{"formula": "PtZn2", "sg": "Fm-3m, cubic", "case": "neutral vacancy on the Zn sublattice, 24 atoms per supercell", "xc": "r2SCAN", "density of states within about 0.4 eV of the Fermi level [states/eV per atom]": 0.276}